Calculated properties

MnScO3 [Cc] / r²SCAN / volume per atom 10.9 A^3/atom
bismuth gallium oxide (BiGa3O6) [#36] / r²SCAN+rVV10 / volume per atom 12.8 A^3/atom
Ca5In2P6 [Pbam] / r²SCAN / volume per atom 23.4 A^3/atom
Mg3BiAs2P [Pnma] / r²SCAN+rVV10 / volume per atom 24.9 A^3/atom
Mo5Mn6Si8 [Pnma] / r²SCAN / volume per atom 13.0 A^3/atom
langbeinite-type Tl2Mn2(SO4)3 / r²SCAN+U+rVV10 / volume per atom 13.8 A^3/atom
lanthanum magnesium platinum selenide (La2MgPtSe5) [#4] / r²SCAN+rVV10 / volume per atom 24.3 A^3/atom
CrNb4Se8 [P63/mmc] / r²SCAN+rVV10 / volume per atom 20.2 A^3/atom
copper zirconium oxide (Cu2ZrO5) [#12] / r²SCAN / volume per atom 12.4 A^3/atom
GeSb2S7 [#113] / r²SCAN+rVV10 / volume per atom 28.6 A^3/atom
gallium niobium molybdenum oxide (GaNbMoO7) [#1] / r²SCAN+rVV10 / volume per atom 11.1 A^3/atom
strontium nickel nitride (SrNiN) [#62] / r²SCAN / volume per atom 17.4 A^3/atom
Nb6CrGa3N2 [R32] / r²SCAN / volume per atom 14.3 A^3/atom
intermetallic VCu2Bi [#139] / r²SCAN+rVV10 / volume per atom 16.7 A^3/atom
lanthanum yttrium molybdenum nitride (LaYMo2N6) [#7] / r²SCAN / volume per atom 12.7 A^3/atom
LaY2Ti4N8 [I4/mmm] / r²SCAN / volume per atom 13.2 A^3/atom